Computed values

## intermetallic TiIr4Al5 (P4/mmm, tetragonal)
r²SCAN results
remark: metallic, and in good metals electrons carry most of the heat
bulk over shear modulus: 1.74
longitudinal sound speed: 5.57 km/s
transverse sound speed: 3.18 km/s
mean sound speed: 3.53 km/s
Debye temperature: 437 K
minimum lattice thermal conductivity: 1.1 W/(m K)